## α-aluminum(III) oxide, point defect Ag_Al, charge 0, spin 1, about C3 symmetry, nucleus: O with 3 Al at 1.82 to 1.95 Å and 1 Ag at 2.04 Å, 2.04 Å from the atom with the most spin, mean of 3 alike
DFT-HSE06 results
PAW-sphere p spin population of the atom: 0.157 electrons